formula & case & functional & mean distance from C to 4 Al neighbours (for the defect's C) [Å] & mean distance from O to 3 Al neighbours (for the defect's O) [Å] \\
\hline
AlN & oxygen–carbon complex (ON–CN), Cs-symmetric defect, net charge 0 & PBEsol at r²SCAN's lattice & 1.895 & 1.940 \\